Computed values

| formula | system | theory | remark | smallest projectile–Cl internuclear distance during the collision [angstrom] | smallest projectile–Si internuclear distance during the collision [angstrom] | maximum recoil energy of any Si target atom [eV] | maximum recoil energy of any Cl target atom [eV] |
|---|---|---|---|---|---|---|---|
| Si(100)-(2×1):Cl with one Cl per dimer Si atom | one impact of a neutral 75 eV Ar atom, θ = 0°, impact point 0.1 Å from the topmost atom, Cl, trajectory 0.10 Å from Cl sitting 1.9 Å above the top and 0.67 Å from top-level Si, T = 0 K | r2SCAN molecular dynamics | one trajectory, not a mean | 1.22 | 2.92 | 29.63 | 49.39 |